Computed values

According to r2SCAN, tetragonal V<sub>7</sub>Rh (I4/mmm, tetragonal) has a formation energy of -0.2 eV/atom. At the LDA level, rhombohedral VSiO<sub>2</sub> (R-3m, rhombohedral) (remark: doubtful: it includes the strain energy of another functional's geometry) shows a formation energy of -2.1 eV/atom. At the PET-MAD-S 1.6 (machine-learned potential) level, tetragonal Cd<sub>3</sub>BeS<sub>3</sub>Se (P4/mmm, tetragonal) shows a formation energy of -0.5 eV/atom. According to r2SCAN, Sc4CuSeS2 (P2/m) has a formation energy of -1.5 eV/atom. According to MACE-MPA-0 (machine-learned potential), monoclinic MoNbCN (C2/m, monoclinic) has a formation energy of -0.5 eV/atom. According to r2SCAN, trigonal Nb<sub>3</sub>Co<sub>4</sub>Ag (P3m1, trigonal) (remark: doubtful: it includes the strain energy of another functional's geometry) has a formation energy of 0.3 eV/atom. According to PBEsol, InGaSbAs (Pmm2) has a formation energy of -0.1 eV/atom. At the PET-OMat-S (machine-learned potential) level, Pd3Pt3Ge8 (P2/m) (P2/m order with 100% unlike pairs) shows a formation energy of -0.3 eV/atom. According to r2SCAN+rVV10, rhombohedral GaBiN (R-3m, rhombohedral) has a formation energy of -0.1 eV/atom. At the SCAN level, tetragonal CdIn<sub>2</sub>GeBi<sub>4</sub> (I-42m, tetragonal) (remark: doubtful: it includes the strain energy of another functional's geometry) shows a formation energy of 0.0 eV/atom. At the r2SCAN-L level, monoclinic Ta<sub>2</sub>Re<sub>4</sub>W (C2/m, monoclinic) shows a formation energy of -0.1 eV/atom. At the PBEsol level, rhombohedral In<sub>4</sub>AlP<sub>2</sub>As<sub>3</sub> (R3m, rhombohedral) shows a formation energy of -0.2 eV/atom. At the MS2 level, monoclinic MnS<sub>6</sub>F<sub>2</sub> (C2/m, monoclinic) (remark: doubtful: it includes the strain energy of another functional's geometry) shows a formation energy of -0.6 eV/atom. At the r2SCAN level, tetragonal CaZn (P4/mmm, tetragonal) shows a formation energy of -0.2 eV/atom. At the HSE06 level, monoclinic La<sub>3</sub>Ru<sub>2</sub>Pb<sub>3</sub> (C2/m, monoclinic) shows a formation energy of -0.6 eV/atom. At the mBEEF level, monoclinic InBiTe<sub>2</sub> (C2/c, monoclinic) (remark: doubtful: it includes the strain energy of another functional's geometry) shows a formation energy of 0.0 eV/atom. According to revTPSS, monoclinic Zr<sub>4</sub>Si<sub>5</sub>Ge<sub>3</sub> (Cm, monoclinic) (remark: doubtful: it includes the strain energy of another functional's geometry) has a formation energy of -0.8 eV/atom. At the r2SCAN level, Cr2VNb2N5 (P1) (P1 order) (remark: doubtful) shows a formation energy of -1.0 eV/atom. At the PBEsol level, orthorhombic Nb<sub>3</sub>VCr<sub>2</sub>Co<sub>2</sub> (Cmcm, orthorhombic) shows a formation energy of 0.0 eV/atom. According to LDA, trigonal W<sub>2</sub>Ru<sub>7</sub>Co (P3m1, trigonal) (remark: doubtful: it includes the strain energy of another functional's geometry) has a formation energy of 0.1 eV/atom. At the PET-OMat-S (machine-learned potential) level, orthorhombic NiAg<sub>2</sub>CuSn<sub>2</sub> (Immm, orthorhombic) shows a formation energy of 0.0 eV/atom. At the WC level, rhombohedral BaNa<sub>6</sub>P (R-3m, rhombohedral) shows a formation energy of 0.0 eV/atom. At the HSE06 level, monoclinic Ca<sub>2</sub>Sn<sub>4</sub>Se<sub>3</sub>S<sub>3</sub> (P2/m, monoclinic) shows a formation energy of -1.0 eV/atom. According to revTPSS, monoclinic Mg<sub>8</sub>SnSi<sub>3</sub>O<sub>16</sub> (Pm, monoclinic) (remark: doubtful: it includes the strain energy of another functional's geometry) has a formation energy of -2.7 eV/atom.